1. a-InGaZnO (In:Ga:Zn = 2:1:2), O atom (bonded to 4 In; 3.89 Å from the defect) at interstitial H (charge +1; as a hydroxyl; nearest metals In at 2.6 Å, In at 2.7 Å, Ga at 2.7 Å, In at 2.8 Å and In at 3.0 Å): HSE06 on r²SCAN geometries (remark: such values missed their lab check; a learned potential made the glass) ¹⁷O C_Q -3.01 MHz